First-principles data

compound	space group	case	theory	result
ordered AlAs0.75Sb0.25(010) slab	Cm	4.1 Å film	DFT (PBE)	mean nearest-neighbor separation 2.450 Å; film thickness t from the outermost nuclear positions 3.128 Å; smallest interatomic separation 2.414 Å
ordered AlP0.5As0.25Sb0.25(11-20) slab	R3m	10.0 Å film	DFT (PBEsol)	mean nearest-neighbor separation 2.397 Å; film thickness t from the outermost nuclear positions 9.264 Å; smallest interatomic separation 2.317 Å
hexagonal GST124(10-11) slab	R-3m	7.5 Å film	DFT (PBE)	mean nearest-neighbor separation 2.842 Å; smallest interatomic separation 2.745 Å
ZrCuSiAs	P4/nmm	(100) surface, 5.5 Å film	DFT (PBEsol)	mean nearest-neighbor separation 2.515 Å; film thickness t from the outermost nuclear positions 4.003 Å; smallest interatomic separation 2.404 Å